First-principles data

[r2SCAN] FeAl (iron monoaluminide) [Imma, #74]: number of electrons in occupied 3d states per Fe atom = 6.9, centroid of the occupied Fe 3d PDOS (EF = 0) = -2.57 eV, number of electrons in occupied 3p states per Al atom = 2.5, centroid of the occupied Al 3p PDOS (EF = 0) = -4.12 eV
[r2SCAN] La1 Mg3 Pt1 [P2₁/m, #11]: number of electrons in occupied 5d states per La atom = 2.6, centroid of the occupied La 5d PDOS (EF = 0) = -2.22 eV, number of electrons in occupied 4f states per La atom = 0.2, centroid of the occupied La 4f PDOS (EF = 0) = -1.92 eV, number of electrons in occupied 5d states per Pt atom = 9.2, centroid of the occupied Pt 5d PDOS (EF = 0) = -3.49 eV
[r2SCAN] Nb2Co3Ga2 [R3m]: number of electrons in occupied 4p states per Ga atom = 2.5, centroid of the occupied Ga 4p PDOS (EF = 0) = -3.17 eV
[r2SCAN] Ta4AlC2S [P-6m2]: number of electrons in occupied 3p states per S atom = 4.5, centroid of the occupied S 3p PDOS (EF = 0) = -6.42 eV
[r2SCAN] Al8 Fe4 Np1 [I4/mmm, #139]: number of electrons in occupied 6d states per Np atom = 3.1, centroid of the occupied Np 6d PDOS (EF = 0) = -2.87 eV, number of electrons in occupied 5f states per Np atom = 4.1, centroid of the occupied Np 5f PDOS (EF = 0) = -0.90 eV, number of electrons in occupied 3d states per Fe atom = 6.9, centroid of the occupied Fe 3d PDOS (EF = 0) = -2.21 eV
[r2SCAN+U+rVV10] Br7 Cr3 Se1 [P3m1, #156]: number of electrons in occupied 3d states per Cr atom = 4.6, VBM-referenced center of mass of the occupied Cr 3d partial DOS = -2.19 eV, number of electrons in occupied 4p states per Se atom = 4.4, VBM-referenced center of mass of the occupied Se 4p partial DOS = -1.69 eV, number of electrons in occupied 4p states per Br atom = 5.3, VBM-referenced center of mass of the occupied Br 4p partial DOS = -2.27 eV
[r2SCAN] Ge4 Mo1 Ti1 [Cmmm, #65]: number of electrons in occupied 3d states per Ti atom = 3.0, centroid of the occupied Ti 3d PDOS (EF = 0) = -1.50 eV, number of electrons in occupied 4d states per Mo atom = 5.5, centroid of the occupied Mo 4d PDOS (EF = 0) = -2.21 eV, number of electrons in occupied 4s states per Ge atom = 1.4, centroid of the occupied Ge 4s PDOS (EF = 0) = -8.30 eV
[r2SCAN] Ir2 Rh1 Zn3 Zr3 [P6̄2m, #189]: number of electrons in occupied 3d states per Zn atom = 9.9, centroid of the occupied Zn 3d PDOS (EF = 0) = -7.25 eV
[r2SCAN] P1 Si1 V1 [C2/m, #12]: number of electrons in occupied 3d states per V atom = 4.3, centroid of the occupied V 3d PDOS (EF = 0) = -2.51 eV, number of electrons in occupied 3p states per Si atom = 2.8, centroid of the occupied Si 3p PDOS (EF = 0) = -5.28 eV, number of electrons in occupied 3p states per P atom = 3.4, centroid of the occupied P 3p PDOS (EF = 0) = -5.40 eV
[r2SCAN] Ce2UNpN6 [P21/c]: number of electrons in occupied 5d states per Ce atom = 1.3, centroid of the occupied Ce 5d PDOS (EF = 0) = -3.60 eV, number of electrons in occupied 4f states per Ce atom = 1.1, centroid of the occupied Ce 4f PDOS (EF = 0) = -0.61 eV, number of electrons in occupied 6d states per U atom = 1.8, centroid of the occupied U 6d PDOS (EF = 0) = -4.25 eV
[r2SCAN] Au1 N1 Sc4 Sn1 [Cmcm, #63]: number of electrons in occupied 3d states per Sc atom = 1.8, centroid of the occupied Sc 3d PDOS (EF = 0) = -2.15 eV, number of electrons in occupied 5d states per Au atom = 9.6, centroid of the occupied Au 5d PDOS (EF = 0) = -4.99 eV, number of electrons in occupied 5s states per Sn atom = 1.4, centroid of the occupied Sn 5s PDOS (EF = 0) = -7.77 eV
[r2SCAN] Cu1 P1 Zr4 [P4/mcc, #124]: number of electrons in occupied 4d states per Zr atom = 3.1, centroid of the occupied Zr 4d PDOS (EF = 0) = -1.58 eV, number of electrons in occupied 3d states per Cu atom = 9.6, centroid of the occupied Cu 3d PDOS (EF = 0) = -3.46 eV, number of electrons in occupied 3p states per P atom = 3.6, centroid of the occupied P 3p PDOS (EF = 0) = -4.25 eV
[r2SCAN] As4 Ni3 Pd1 Ti1 Zr2 [Pm, #6]: number of electrons in occupied 4d states per Zr atom = 3.2, centroid of the occupied Zr 4d PDOS (EF = 0) = -3.03 eV, number of electrons in occupied 3d states per Ti atom = 2.9, centroid of the occupied Ti 3d PDOS (EF = 0) = -2.29 eV, number of electrons in occupied 3d states per Ni atom = 8.9, centroid of the occupied Ni 3d PDOS (EF = 0) = -2.24 eV
[r2SCAN] B2 In1 Ir2 [Fddd, #70]: number of electrons in occupied 5d states per Ir atom = 7.9, centroid of the occupied Ir 5d PDOS (EF = 0) = -4.29 eV, number of electrons in occupied 5s states per In atom = 1.0, centroid of the occupied In 5s PDOS (EF = 0) = -6.58 eV, number of electrons in occupied 5p states per In atom = 1.7, centroid of the occupied In 5p PDOS (EF = 0) = -4.83 eV
[r2SCAN] Ba2YBiO6 [R-3]: number of electrons in occupied 6p states per Bi atom = 1.1, VBM-referenced center of mass of the occupied Bi 6p partial DOS = -3.49 eV, number of electrons in occupied 2p states per O atom = 5.1, VBM-referenced center of mass of the occupied O 2p partial DOS = -1.33 eV
[r2SCAN] urusovite (CuAlO(AsO₄)): number of electrons in occupied 3d states per Cu atom = 9.2, VBM-referenced center of mass of the occupied Cu 3d partial DOS = -1.66 eV, number of electrons in occupied 3p states per Al atom = 0.7, VBM-referenced center of mass of the occupied Al 3p partial DOS = -4.25 eV, number of electrons in occupied 4s states per As atom = 0.5, VBM-referenced center of mass of the occupied As 4s partial DOS = -9.50 eV
[r2SCAN+U] Cd5V3O(PO4)6 [C2/c]: number of electrons in occupied 2p states per O atom = 5.1, VBM-referenced center of mass of the occupied O 2p partial DOS = -4.56 eV
[r2SCAN] La12 Ni6 Si1 [Im3̄, #204]: number of electrons in occupied 5d states per La atom = 2.3, centroid of the occupied La 5d PDOS (EF = 0) = -1.68 eV, number of electrons in occupied 4f states per La atom = 0.2, centroid of the occupied La 4f PDOS (EF = 0) = -1.47 eV, number of electrons in occupied 3d states per Ni atom = 8.8, centroid of the occupied Ni 3d PDOS (EF = 0) = -2.14 eV
[r2SCAN+rVV10] Bi2 Cr1 Te6 Tl3 [C2/m, #12]: number of electrons in occupied 6s states per Tl atom = 1.9, centroid of the occupied Tl 6s PDOS (EF = 0) = -5.47 eV, number of electrons in occupied 6p states per Tl atom = 1.1, number of electrons in occupied 6s states per Bi atom = 2.0, centroid of the occupied Bi 6s PDOS (EF = 0) = -11.14 eV, number of electrons in occupied 6p states per Bi atom = 2.6
[r2SCAN] Al2 Co2 Ir2 Mn1 Zr1 [P4̄m2, #115]: number of electrons in occupied 5d states per Ir atom = 8.1, centroid of the occupied Ir 5d PDOS (EF = 0) = -3.31 eV, number of electrons in occupied 3p states per Al atom = 2.4, centroid of the occupied Al 3p PDOS (EF = 0) = -3.72 eV
[r2SCAN+U] Cu1 O9 Sr3 Ta2 [C2/m, #12]: number of electrons in occupied 3d states per Cu atom = 9.1, VBM-referenced center of mass of the occupied Cu 3d partial DOS = -3.15 eV, number of electrons in occupied 5d states per Ta atom = 2.4, VBM-referenced center of mass of the occupied Ta 5d partial DOS = -3.98 eV, number of electrons in occupied 2p states per O atom = 5.1, VBM-referenced center of mass of the occupied O 2p partial DOS = -2.50 eV
[r2SCAN+rVV10] Br2 Cl2 Cs1 Ge1 Tl1 [I4mm, #107]: number of electrons in occupied 5p states per Cs atom = 6.0, VBM-referenced center of mass of the occupied Cs 5p partial DOS = -8.03 eV, number of electrons in occupied 6s states per Tl atom = 2.0, VBM-referenced center of mass of the occupied Tl 6s partial DOS = -4.84 eV, number of electrons in occupied 6p states per Tl atom = 0.7, number of electrons in occupied 4s states per Ge atom = 1.9
[r2SCAN] F1 La1 P1 Ru1 [P4/nmm, #129]: number of electrons in occupied 3p states per P atom = 3.5, centroid of the occupied P 3p PDOS (EF = 0) = -4.57 eV, number of electrons in occupied 2p states per F atom = 5.5, centroid of the occupied F 2p PDOS (EF = 0) = -7.69 eV
[r2SCAN] NpTeO6 [R-3]: number of electrons in occupied 5p states per Te atom = 1.1, VBM-referenced center of mass of the occupied Te 5p partial DOS = -5.45 eV, number of electrons in occupied 2p states per O atom = 4.7, VBM-referenced center of mass of the occupied O 2p partial DOS = -2.35 eV
[r2SCAN+rVV10] Ga1 La1 Se3 [C2/m, #12]: number of electrons in occupied 4p states per Se atom = 4.6, VBM-referenced center of mass of the occupied Se 4p partial DOS = -2.22 eV
[r2SCAN] Cu₂GeS₃ (copper germanium sulphide) [Imm2, #44]: number of electrons in occupied 3d states per Cu atom = 9.7, centroid of the occupied Cu 3d PDOS (EF = 0) = -2.36 eV, number of electrons in occupied 4s states per Ge atom = 1.3, centroid of the occupied Ge 4s PDOS (EF = 0) = -10.88 eV, number of electrons in occupied 4p states per Ge atom = 2.1, number of electrons in occupied 3p states per S atom = 4.7
[r2SCAN+U] Ba1 Co2 O8 P2 [P2₁/c, #14]: number of electrons in occupied 2p states per O atom = 5.1, VBM-referenced center of mass of the occupied O 2p partial DOS = -3.47 eV
[r2SCAN] AgNi2Te3 [P-3m1]: number of electrons in occupied 5p states per Te atom = 4.3, centroid of the occupied Te 5p PDOS (EF = 0) = -3.29 eV
[r2SCAN] Sc2PdIn8 [P4/mmm]: number of electrons in occupied 5p states per In atom = 2.1, centroid of the occupied In 5p PDOS (EF = 0) = -3.59 eV
[r2SCAN] Al4 Au3 Cu1 La2 [P4̄m2, #115]: number of electrons in occupied 5d states per La atom = 2.2, centroid of the occupied La 5d PDOS (EF = 0) = -2.24 eV, number of electrons in occupied 4f states per La atom = 0.1, centroid of the occupied La 4f PDOS (EF = 0) = -1.90 eV, number of electrons in occupied 3d states per Cu atom = 9.7, centroid of the occupied Cu 3d PDOS (EF = 0) = -3.07 eV
[r2SCAN+rVV10] KTl2TaS4 [Pmn21]: number of electrons in occupied 3p states per S atom = 4.7, VBM-referenced center of mass of the occupied S 3p partial DOS = -1.98 eV
[r2SCAN] Gd3 Tl5 [Cmcm, #63]: number of electrons in occupied 5d states per Gd atom = 2.1, centroid of the occupied Gd 5d PDOS (EF = 0) = -2.00 eV, number of electrons in occupied 4f states per Gd atom = 7.0, centroid of the occupied Gd 4f PDOS (EF = 0) = -5.90 eV, number of electrons in occupied 6s states per Tl atom = 1.3, centroid of the occupied Tl 6s PDOS (EF = 0) = -6.60 eV